the gas-phase reaction RuCl3 + H2 → RuHCl2 + HCl was studied in transition-state theory on ωB97M-V//PBE0-D3(BJ) (remark: not checked against measurements; unsure, as CCSD(T) disagrees; oxidative addition wasn't searched), where its log10 of the rate per molecule in s⁻¹ under 100 Pa of the co-reactant (200 °C) equals -3.3, its log10 of the rate per molecule in s⁻¹ under 100 Pa of the co-reactant (300 °C) equals -2.0 and its log10 of the rate per molecule in s⁻¹ under 100 Pa of the co-reactant (400 °C) equals -1.1.

Within transition-state theory on ωB97M-V//PBE0-D3(BJ), the gas-phase reaction Y(NMe2)3 + NH3 → Y(NH2)(NMe2)2 + HNMe2 (remark: not checked against measurements; the saddle lies below the separated products; the reactants first form a complex; the barrier from the reactants' complex may be much higher) is found to have a log10 of the rate per molecule in s⁻¹ under 100 Pa of the co-reactant (400 °C) of 6.6.

the gas-phase reaction Ti(OEt)4 + H2O → Ti(OH)(OEt)3 + EtOH was studied in transition-state theory on CCSD(T)//PBE0-D3(BJ) (remark: not checked against measurements; the saddle lies below the separated products; the barrier from the reactants' complex may be much higher), where its log10 of the rate per molecule in s⁻¹ under 100 Pa of the co-reactant (200 °C) equals 0.1, its log10 of the rate per molecule in s⁻¹ under 100 Pa of the co-reactant (300 °C) equals 0.3 and its log10 of the rate per molecule in s⁻¹ under 100 Pa of the co-reactant (400 °C) equals 0.6.

the gas-phase reaction SiMe(OMe)3 + NH3 → SiMe(NH2)(OMe)2 + MeOH was studied in transition-state theory on CCSD(T)//PBE0-D3(BJ) (remark: not checked against measurements; the barrier from the reactants' complex may be much higher), where its log10 of the rate per molecule in s⁻¹ under 100 Pa of the co-reactant (200 °C) equals -13.1, its log10 of the rate per molecule in s⁻¹ under 100 Pa of the co-reactant (300 °C) equals -10.4 and its log10 of the rate per molecule in s⁻¹ under 100 Pa of the co-reactant (400 °C) equals -8.6.